Simulation summary

trigonal Ca2Pd3AuIn2 (space group No. 156) / r2SCAN / Pd–In nearest-neighbor distance: 2.74 angstrom / Au–In nearest-neighbor distance: 2.84 angstrom / Ca–Pd nearest-neighbor distance: 2.96 angstrom
tetragonal In2Bi (space group No. 139) / r2SCAN+rVV10 / d_NN(In–In): 3.26 angstrom / In–Bi nearest-neighbor distance: 3.32 angstrom
monoclinic C18H16BrNO4 (space group No. 4) / r2SCAN+rVV10 / H–O nearest-neighbor distance: 0.98 angstrom / C–H nearest-neighbor distance: 1.08 angstrom / C–O nearest-neighbor distance: 1.21 angstrom / C–N nearest-neighbor distance: 1.36 angstrom / d_NN(C–C): 1.38 angstrom / C–Br nearest-neighbor distance: 1.90 angstrom
monoclinic CrO3 (space group No. 14) / r2SCAN+rVV10 / Cr–O nearest-neighbor distance: 1.56 angstrom
Cs3KV2Br9 (space group C2/m) / r2SCAN+U+rVV10 / V–Br nearest-neighbor distance: 2.52 angstrom / K–Br nearest-neighbor distance: 3.02 angstrom / Cs–Br nearest-neighbor distance: 3.79 angstrom
cubic Rb2ZnMnCl6 (space group No. 225) / r2SCAN+U+rVV10 / Zn–Cl nearest-neighbor distance: 2.45 angstrom / Mn–Cl nearest-neighbor distance: 2.52 angstrom / Rb–Cl nearest-neighbor distance: 3.51 angstrom
orthorhombic Ba2Zn2Si3 (space group No. 63) / r2SCAN / d_NN(Si–Si): 2.36 angstrom / Zn–Si nearest-neighbor distance: 2.53 angstrom / Ba–Zn nearest-neighbor distance: 3.27 angstrom / Ba–Si nearest-neighbor distance: 3.29 angstrom
orthorhombic La5CoSn2 (space group No. 55) / r2SCAN / La–Co nearest-neighbor distance: 2.55 angstrom / La–Sn nearest-neighbor distance: 3.31 angstrom